elementary step Al(C$_{2}$H$_{5}$)$_{3}$I* → Al(C$_{2}$H$_{5}$)$_{2}$I* + C$_{2}$H$_{5}$* over Al/Cu-terminated η2-CuAl(001) with lattice axes ordered b < c < a / RPBE//rev-vdW-DF2 (remark: this method puts whole depositions too far uphill) / reaction energy (each species adsorbed separately): -0.62 eV
elementary step MoOBr* → MoBr* + O* on the Si-terminated (110) surface of Mo$_{3}$Si at a preadsorbed Si coverage of 17.7 nm⁻², supercell area of 1.35 nm² / rev-vdW-DF2 (remark: this method puts whole depositions too far uphill; the surface itself rearranges; an adsorbed state may be short-lived; the search may have missed a lower arrangement of the layer) / reaction energy (each species adsorbed separately): -0.92 eV
surface dissociation of AlH(dmap)* into AlH* and dmap* on Al-terminated Ni$_{2}$Al$_{3}$(10$\bar{1}$1), dmap: 1-dimethylamino-2-propoxide / optB88-vdW//rev-vdW-DF2 (remark: this method puts whole depositions too far uphill) / reaction energy (each species adsorbed separately): -0.19 eV
elementary step *NH$_{3}$ → *NH$_{2}$ + *H on Rh(111) in the presence of 1.9 adsorbed MeCp per nm², supercell area of 1.57 nm² / RPBE//rev-vdW-DF2 (remark: not checked against measurements) / reaction energy (each species adsorbed separately): 0.16 eV
the reaction SiH3CH3* → SiH2CH3* + H* on Co/Si-terminated CoSi(100) precovered with 3.2 Me-amd per nm², 1.56 nm² cell, Me-amd: N,N'-dimethylacetamidinate / rev-vdW-DF2 (remark: not checked against measurements; it may split as it lands; the layer rearranges into a lower form than its reference; the layer has a lower arrangement that the search missed) / reaction energy (each species adsorbed separately): -0.13 eV
reaction Ni(tmeda)Cl2* → NiCl2* + tmeda* on Al-terminated NiAl(100), tmeda: tetramethylethylenediamine / rev-vdW-DF2 (remark: this method puts whole depositions too far uphill) / reaction energy (each species adsorbed separately): 0.00 eV
the reaction CH2CHCCH* → CH2CHCC* + H* on Si/Ti-terminated C54-TiSi2(131) (axes a < b < c) / rev-vdW-DF2 (remark: not checked against measurements) / reaction energy (each species adsorbed separately): 0.32 eV
*Al(N(CH3)2)2 + *RuCl2(CO)3 → *Al(N(CH3)2)2Cl + *RuCl(CO)3 step over the Al–Ru-terminated RuAl (110) facet / rev-vdW-DF2 (remark: this method puts whole depositions too far uphill) / reaction energy (each species adsorbed separately): -1.17 eV